Simulation summary

With harmonic transition-state theory on optB88-vdW//rev-vdW-DF2, we obtain for the reaction Rh(C2H4)2(acac)* → Rh(C2H4)(acac)* + C2H4* on Rh(111) precovered with 6.4 CH3 per nm² (1.57 nm² cell, acac: acetylacetonate) (remark: the same calculation in rev-vdW-DF2 missed its lab check on clean surfaces' barriers; a lower path may have been missed; DFT didn't follow the whole path; may be too fast, as any rise to the separated fragments isn't counted) a log10 of the forward rate constant in s⁻¹ (200 °C) of -2.6, a log10 of the forward rate constant in s⁻¹ (300 °C) of -0.2, a log10 of the forward rate constant in s⁻¹ (400 °C) of 1.5 and a log10 of the reaction probability per collision from the gas (300 °C, if the layer doesn't block it) of -7.4.
Calculations on CH₃CH₂OH* dissociation to CH₂CH₂OH* + H* on CH₂CHCHCH₂/Mo(110) with 1.8 CH₂CHCHCH₂ species/nm² (supercell area of 1.12 nm²) with harmonic transition-state theory on r2SCAN+rVV10//rev-vdW-DF2 (remark: the same calculation in rev-vdW-DF2 missed its lab check on clean surfaces' barriers; the layer has a lower arrangement that the search missed) yield a log10 of the forward rate constant in s⁻¹ (200 °C) of 5.7, a log10 of the forward rate constant in s⁻¹ (300 °C) of 6.9, a log10 of the forward rate constant in s⁻¹ (400 °C) of 7.8 and a log10 of the backward rate constant in s⁻¹ (300 °C, per site at unit coverages) of -0.1.